DFT results

Formula & Symmetry & Method & Result \\
\hline
D024 HfPd3 & P63/mmc & r2SCAN & root-mean-square displacement of Hf along one axis at 298 K 0.066 Å; root-mean-square displacement of Pd along one axis at 298 K 0.067 Å \\
InO$_{4}$W & P2$_{1}$/c & r²SCAN+U & root-mean-square displacement of In along one axis at 298 K 0.069 Å; root-mean-square displacement of W along one axis at 298 K 0.057 Å; root-mean-square displacement of O along one axis at 298 K 0.077 Å \\
EuGe$_{2}$Zn$_{2}$ & P4/nmm & r2SCAN & root-mean-square displacement of Eu along one axis at 298 K 0.100 Å; root-mean-square displacement of Zn along one axis at 298 K 0.107 Å; root-mean-square displacement of Ge along one axis at 298 K 0.097 Å \\
GeRb$_{2}$Se$_{4}$Zn & I$\bar{4}$2m & r²SCAN+rVV10 & root-mean-square displacement of Rb along one axis at 298 K 0.136 Å; root-mean-square displacement of Zn along one axis at 298 K 0.128 Å; root-mean-square displacement of Ge along one axis at 298 K 0.107 Å; root-mean-square displacement of Se along one axis at 298 K 0.115 Å \\